Calculated properties

Si(100)-2×1 fully covered by H–Si–Si–NH2 dimers with the same orientation along the row, reaction N-H* + MoO2Cl2 → N-MoOCl2(OH)*, slab cell with a surface area of 1.18 nm² by HSE06-D3(BJ)//r2SCAN+rVV10 (remark: not checked against measurements; other bonds change too) => reaction energy before product desorption, relative to the separated reactants -2.41 eV
a-Si3N4 slab terminated by NH2 (4.3 nm⁻²) and NH (4.3 nm⁻²), reaction [C8H18O3P]* + Mo(CO)6 → [C8H18O3P]Mo(CO)5* + CO at a full inhibitor layer of octylphosphonic acid (bound by OctPO3H2 + NH2* → PC8H18O3* + NH3; 4.3 per nm²), 10 Pa gas pressure, 1.16 nm² cell by transition-state theory on ωB97M-V//r2SCAN+rVV10 (remark: not checked against measurements; from a constrained structure, not a true saddle; its edge-sharing tetrahedra may be unusually reactive; one patch of a glass that a learned potential made; the slab has a lower form; with estimated vibrations) => Arrhenius activation energy at 250 °C, relative to the adsorbed state 4.31 eV, log k (base 10, k in s⁻¹) for the surface reaction from the adsorbed state at 250 °C -29.3, base-10 logarithm of the reactive sticking coefficient, 250 °C -41.6